Calculated properties

TiW3(110) surface (Fm-3m), 11.1 Å thick film by DFT (PBEsol) → density of states within about 0.2 eV of the Fermi level 0.843 states/eV per atom
MgZr3(100) surface (Pmmn), 10.3 Å thick film by DFT (PBEsol) → density of states within about 0.2 eV of the Fermi level 1.101 states/eV per atom
HfZr2Se3Te3 (Cm) by rVV10 → density of states within about 0.2 eV of the Fermi level 0.213 states/eV per atom, shear modulus (Hill average) 18.79 GPa, Young's modulus (Hill average) 46.43 GPa, Poisson's ratio (Hill average) 0.236
Nb3W4 (R-3m) by WC → density of states within about 0.2 eV of the Fermi level 0.539 states/eV per atom